DFT results

GGA-PBE gives HfTaC2 in No. 123 a volume of 11.8 Å³ per atom.
GGA-PBE predicts that ordered Si3.5Ge1.5C2 in No. 8 (+1.5% uniaxial strain along [001]) has a volume of 14.5 Å³ per atom.
SevenNet-0 (machine-learned potential) gives ordered Sn0.75Si0.25O2 in No. 65 (+2% uniaxial strain along [001]) a volume of 11.4 Å³ per atom.
GGA-PBE predicts that TaNbC2 in P-6 has a volume of 12.2 Å³ per atom.